Simulation summary

We ran r²SCAN on YThSi2 in P2_1/m and found that its shear modulus of elasticity is 56 GPa and its modulus of elasticity in tension is 142 GPa.
When CsTmCdTe3 in Cmcm is calculated with r²SCAN+rVV10, the enthalpy of formation is -1.28 eV atom⁻¹.
When Nb6Tc7Al in R-3 is calculated with r²SCAN, the net magnetic moment μ is 0.00 μB/atom.
When CaMg2F6 in P-31m is calculated with r²SCAN, the net magnetic moment μ is 0.00 μB/atom.
We ran r²SCAN on PdPtAl4 in P4/mmm and found that its net magnetic moment μ is 0.00 μB/atom.
We ran HSE on Ba2BS6 in P2_1/c and found that its theoretical energy gap is 3.24 eV.
We ran r²SCAN on the (110) surface of Mn2SnN3 in Cmc21 and found that its surface energy is 1.18 J/m2.
When pyrochlore Ho2Sn2O7 is calculated with r²SCAN+rVV10 (remark: 4f levels left out), the theoretical energy gap is 3.60 eV.
When Ir5HgPb2Sn4 in P-3m1 is calculated with r²SCAN, the density ρ is 13.33 g cm⁻³, the E_coh per atom is 4.63 eV atom⁻¹ and the D(E_F) is 0.447 per eV per atom.
We ran GGA-PBEsol on V2TcSi in F-43m and found that its density ρ is 7.38 g cm⁻³, its energy relative to competing phases is 224 meV per atom and its D(E_F) is 1.08 per eV per atom.
We ran r²SCAN on TiPt6In2 in P-3m1 and found that its enthalpy of formation is -0.72 eV atom⁻¹.
When the (0001) surface of Ti3Cd2B4 in P-3m1 is calculated with GGA-PBEsol, the vacuum work function is 4.55 eV.
We ran r²SCAN on τ-MnAl and found that its lowest energy change on exchanging the positions of two dissimilar atoms is 1.10 eV.
When Na4Mg3ZnH12 in P-1 is calculated with DD-r²SCANH with spin-orbit coupling, the E_g^dir − E_g (DD-r2SCANH) is 0.00 eV.
We ran HSE on Sr3IrO6 in R-3 and found that its theoretical energy gap is 2.18 eV.
When ErRh2Si3 in P6/mmm is calculated with GGA-PBEsol (remark: 4f moments left out), the net magnetic moment μ is 0.00 μB/atom.
When the (130) surface of Mo15N16 in Cm is calculated with r²SCAN, the surface energy is 2.27 J/m2.
We ran r²SCAN+rVV10 on the (0001) face of Hf2TaSe6 in P-31m and found that its surface energy is 0.18 J/m2.
We ran r²SCAN on K3Pd8Hg in P3m1 and found that its density ρ is 8.36 g cm⁻³, its energy relative to competing phases is 105 meV per atom, its E_coh per atom is 3.00 eV atom⁻¹ and its D(E_F) is 0.82 per eV per atom.
We ran r²SCAN on Pb2YTaO6 in C2/c (remark: with spin-orbit coupling) and found that its energy relative to competing phases is 54 meV per atom.
When CuGaPb2 in I4/mcm is calculated with r²SCAN, the atomic volume is 23.1 Å3/atom.
We ran r²SCAN on Zn5In4N6 in R-3m and found that its shear modulus of elasticity is 33 GPa and its modulus of elasticity in tension is 90 GPa.
We ran r²SCAN on Ca2TiSnO6 in P2_1/c and found that its B_0 is 179 GPa.
We ran r²SCAN+rVV10 on BeZnGe2As4 in I-42m and found that its enthalpy of formation is -0.21 eV atom⁻¹.